DFT results

Li4ZnTeO6 (#70); DFT-HSE06; net spin moment 0.0 Bohr magnetons per atom
K12Ti12TeS29 (#5); r²SCANh; E_form -1.6 eV/atom
Bi2Zr5O13 (#14); DFT-r2SCAN; Wulff area ratio A_{hkl}/A_total for the dominant form 65 %; flatness of the Wulff polyhedron 3.37; elongation ratio of the Wulff shape 1.1; sphericity (Wulff construction) 0.69; formation energy of a 5-nanometer particle -3.009 eV/atom
MgTiN2 (#129); DFT-r2SCAN; E_form -1.5 eV/atom
ZrSeS (#162); r²SCAN+rVV10; net spin moment 0.0 Bohr magnetons per atom
CdZnSn2O6 (#146); DFT-r2SCAN; mass density 6.99 g cm⁻³; energy relative to competing phases 38 meV/atom; energy of cohesion 4.28 eV/atom
Ba2HgTe2 (#129); r²SCAN+rVV10; E_form -1.6 eV/atom
LaCu3 (R-3m), (01-12) surface; r²SCAN+rVV10; γ_surf 1.3 J/m2